Computed values

LDA predicts that In₃Cs₃As₂ (R-3m) (remark: doubtful: it includes the strain energy of another functional's geometry) has a ΔE_f of -0.17 eV per atom.

MACE-MPA-0 (machine-learned potential) gives NiCuNb (Pma2) a ΔE_f of -0.05 eV per atom.

B1WC gives Ga₂In₃SbAs₄ (Cm) a computed E_g^dir of 0.164 eV.

WC predicts that NaSnCl₃ (sodium tin trichloride) (Cm) (remark: doubtful) has a direction-averaged hole mass m_h (harmonic mean) of 1.176 m0.

SevenNet-l3i5 (machine-learned potential) predicts that MoO₂ (molybdenum dioxide) (Pa-3) (sheared by +3.6% between the [001] and [110] axes) has an E(ε) − E(0) of 3.585 meV/atom and a shear component of the stress tensor of 2.858 GPa.

PBEsol predicts that Cs₂TeCl₄Br₂ (I4/mmm) (remark: without LO-TO splitting) has a highest phonon wavenumber at q = 0 (without LO–TO splitting) of 263 1/cm.

PBEsol+DMFT gives Au4MnSe4 (I-42m) a largest persistent d-electron local moment in the paramagnet of 4.092 Bohr magnetons and a maximum short-time (τ = 0) d-shell moment of 4.172 Bohr magnetons.

PET-OMat-S (machine-learned potential) predicts that Pd5Ag2Sb (I4/mmm) has a C44 of 62.55 GPa, a Poisson's ratio (Voigt–Reuss–Hill average) of 0.367, a polycrystalline longitudinal sound velocity of 4.070 km s⁻¹, a transverse wave speed c_T in a polycrystalline solid of 1.865 km s⁻¹ and a Debye temperature (elastic) of 245.6 K.